Calculated properties

At the DFT (PBEsol) level, the (100) monoclinic In$_3$Ga$_2$As$_5$ surface (C2, monoclinic) (d$_{slab}$ = 18.7 Å) shows an ionization energy of 4.5 eV.
According to DFT (r2SCAN), Sb incorporated on the Sn sublattice in monoclinic ZnSnGe$_2$O$_7$ (C2, monoclinic) (1 out of 4) has a lattice constant a of 6.703 Å, a lattice constant b of 8.486 Å, a lattice constant c of 4.928 Å, a mean distance from the doped site to its 6 nearest neighbours of 2.028 Å and a change in volume per atom of 0.920 %.